| formula | system | method | Ge-S Wiberg bond order (bond to the leaving group) | charge of the central Ge in Knizia's intrinsic atomic orbital scheme [e] | q_IAO(leaving S) [e] | Wiberg bond order of the Ge–O bond being formed |
|---|---|---|---|---|---|---|
| the first transition state in the aqueous cleavage of the Ge-S bond of Ge(OH)3-SGeH3 (a cluster model of sulfur-passivated germanium) by acid hydrolysis with H3O⁺ | 3 further explicit waters, etchant at 1 mol/L, associative path; at this point: Ge-O forms and 2 H transfers | ωB97M-V/SMD//B3LYP-D4 | 0.65 | 1.58 | -0.28 | 0.36 |
| transition state in the aqueous cleavage of the Ge-S bond of GeH2(OH)-SGeH3 (a cluster model of GeS2) by acid hydrolysis with H3O⁺ | 3 further explicit waters, etchant at 1 mol/L, direct path with no adduct; at this point: Ge-O forms, Ge-S breaks and 2 H transfers | ωB97M-V/SMD//B3LYP-D4 | 0.60 | 0.98 | -0.38 | 0.29 |